When Te on Ge's site at the intrinsic stacking fault on (111) in Ge (space group Fd-3m) (charge 0, relative to its site in the bulk) is calculated with PBEsol on rescaled r²SCAN geometries (VASP) (remark: not checked against measurements; the reference site may not be converged; the charge may not stay on the guest; a lower structure may be missing), the site energy at 0.4 Å from the fault center (hexagonal stacking) is -0.314 eV and the site energy at 2.9 Å from the fault center (hexagonal stacking) is -0.075 eV.

We ran PBEsol on rescaled r²SCAN geometries (VASP) on N_Si at the (0001) double Shockley stacking fault (2SSF) of type (6,2) in SiC (space group P6_3mc, hexagonal) (4H polytype, Zhdanov numbers counted towards the Si face, charge +1, relative to its cubic site in the bulk on the polar fault's lower-energy side) (remark: not checked against measurements; uncertain by about 0.01 eV from the potential step across the fault) and found that its E_site (cubic stacking, 0.9 Å from the fault midplane toward the anion face) is 0.115 eV, its site energy at 1.6 Å from the fault center toward the cation face (cubic stacking) is 0.181 eV and its E_site (cubic stacking, 3.5 Å from the fault midplane toward the anion face) is 0.060 eV.

We ran HSE06 on r²SCAN geometries (VASP) on Sn substituting for As at an intrinsic stacking fault (ISF) on (111) in GaAs (space group F-43m, cubic) (charge -1, relative to its site in the bulk on the polar fault's lower-energy side) (remark: not checked against measurements; uncertain by about 0.005 eV from the potential step across the fault) and found that its site energy at 0.4 Å from the fault center toward the anion face (hexagonal stacking) is -0.015 eV and its site energy at 2.9 Å from the fault center toward the cation face (hexagonal stacking) is -0.011 eV.

We ran r²SCAN (VASP) on Si-site Sn at the (111) ESF in Si (space group Fd-3m, cubic) (charge 0, relative to its site in the bulk) (remark: not checked against measurements) and found that its site energy at 1.2 Å from the fault center (cubic stacking) is -0.012 eV, its site energy at 2.0 Å from the fault center (hexagonal stacking) is -0.053 eV, its site energy at 4.3 Å from the fault center (hexagonal stacking) is -0.055 eV, its site energy at 5.1 Å from the fault center (cubic stacking) is -0.015 eV and its site energy at 13.8 Å from the fault center (cubic stacking) is -0.001 eV.